{"compound": "AgMgBa", "space_group": "P4/nmm", "system": "(100) facet, 7.0 Å slab", "method": "r²SCAN", "remark": "doubtful", "density of states N(E) averaged over approximately E_F ± 0.2 eV [states/eV per atom]": 0.832}
{"compound": "NiHfGe2", "space_group": "Pmn2_1", "method": "r2SCAN+rVV10", "density of states N(E) averaged over approximately E_F ± 0.2 eV [states/eV per atom]": 0.385}
{"compound": "SrRh2B2", "space_group": "Fddd", "system": "(010) surface, 4.7 Å film", "method": "r²SCAN", "remark": "doubtful", "density of states N(E) averaged over approximately E_F ± 0.2 eV [states/eV per atom]": 0.511}
{"compound": "CoZrHfAs", "space_group": "P2_1/m", "system": "(001) facet, 14.0 Å slab", "method": "PBEsol", "density of states N(E) averaged over approximately E_F ± 0.2 eV [states/eV per atom]": 0.948}
{"compound": "Pd2Cr3", "space_group": "I4/mmm", "method": "MS-B86bl", "density of states N(E) averaged over approximately E_F ± 0.2 eV [states/eV per atom]": 0.954}
{"compound": "Ca2CuO2Cl2", "space_group": "I4/mmm", "system": "(100) surface, 5.7 Å film", "method": "HSEsol", "density of states N(E) averaged over approximately E_F ± 0.2 eV [states/eV per atom]": 0.066}
{"compound": "TiHfGe", "space_group": "P-62m", "system": "(10-10) facet, 6.1 Å slab", "method": "PBEsol", "density of states N(E) averaged over approximately E_F ± 0.2 eV [states/eV per atom]": 1.508}
{"compound": "Pd2Mo3N", "space_group": "P4_132", "system": "(001) facet, 8.5 Å slab", "method": "r²SCAN", "density of states N(E) averaged over approximately E_F ± 0.2 eV [states/eV per atom]": 0.726}
{"compound": "PdSbF6", "space_group": "Fm-3m", "system": "(001) surface, 8.3 Å film", "method": "HISS", "density of states N(E) averaged over approximately E_F ± 0.2 eV [states/eV per atom]": 0.370}
{"compound": "TaWVC3", "space_group": "P3m1", "system": "(11-20) facet, 7.6 Å slab", "method": "SG4", "density of states N(E) averaged over approximately E_F ± 0.2 eV [states/eV per atom]": 0.464}
{"compound": "IrLaGe", "space_group": "P2_13", "system": "(001) facet, 12.9 Å slab", "method": "r2SCAN+D3(BJ)-ATM", "density of states N(E) averaged over approximately E_F ± 0.2 eV [states/eV per atom]": 0.520}
{"compound": "WNb", "space_group": "Fd-3m", "system": "(111) facet, 18.5 Å slab", "method": "HISS", "density of states N(E) averaged over approximately E_F ± 0.2 eV [states/eV per atom]": 0.673}
{"compound": "Mo3VTa2", "space_group": "P4/mmm", "system": "(101) facet, 6.0 Å slab", "method": "HSEsol", "density of states N(E) averaged over approximately E_F ± 0.2 eV [states/eV per atom]": 0.723}
{"compound": "Au4Cu5Zn", "system": "(100) film, about 13 Å thick (on the ordered crystal's own axes), with Hg for the outermost Au", "method": "r²SCAN", "remark": "doubtful", "density of states N(E) averaged over approximately E_F ± 0.2 eV [states/eV per atom]": 0.252}
{"compound": "Ir5Ti4Sc", "space_group": "P4/mmm", "system": "(101) facet, 8.7 Å slab", "method": "PBEsol", "remark": "doubtful", "density of states N(E) averaged over approximately E_F ± 0.2 eV [states/eV per atom]": 0.749}
{"compound": "Y3PSb2", "space_group": "I4/mmm", "method": "PBEsol", "density of states N(E) averaged over approximately E_F ± 0.2 eV [states/eV per atom]": 0.143}
{"compound": "ZnV4C2S", "space_group": "P-6m2", "system": "(11-20) facet, 4.5 Å slab", "method": "PBEsol", "density of states N(E) averaged over approximately E_F ± 0.2 eV [states/eV per atom]": 0.710}
{"compound": "VTiAs", "space_group": "P4/nmm", "system": "(100) facet, 10.6 Å slab", "method": "vdW-DF2", "density of states N(E) averaged over approximately E_F ± 0.2 eV [states/eV per atom]": 0.829}
{"compound": "Al", "system": "film with its surfaces parallel to the (0001) planes, thickness ≈ 14 Å, In substituted for the outermost Al", "method": "LDA", "remark": "doubtful", "density of states N(E) averaged over approximately E_F ± 0.2 eV [states/eV per atom]": 0.485}
{"compound": "PdAu", "system": "(100) film, about 9 Å thick ({0001} on the underlying hexagonal axes), with Ag for the outermost Au", "method": "PBEsol", "density of states N(E) averaged over approximately E_F ± 0.2 eV [states/eV per atom]": 0.699}
{"compound": "LiUN2", "space_group": "I41/amd", "system": "(001) surface, 13.8 Å film", "method": "PBEsol+D3(BJ)", "density of states N(E) averaged over approximately E_F ± 0.2 eV [states/eV per atom]": 0.946, "spin polarization near the Fermi level [%]": 96.66, "largest on-site spin moment [Bohr magnetons]": 0.942}
{"compound": "Pt3Pd", "space_group": "P63/mmc", "method": "r2SCAN+SOC", "density of states N(E) averaged over approximately E_F ± 0.2 eV [states/eV per atom]": 1.574}
{"compound": "In3ZnAg3", "space_group": "P6_3/mmc", "system": "(0001) facet, 11.1 Å slab", "method": "HISS", "density of states N(E) averaged over approximately E_F ± 0.2 eV [states/eV per atom]": 0.348}
{"compound": "Ag4Au5Ge", "space_group": "P4/mmm", "system": "(101) facet, 5.7 Å slab", "method": "PBEsol", "density of states N(E) averaged over approximately E_F ± 0.2 eV [states/eV per atom]": 0.267}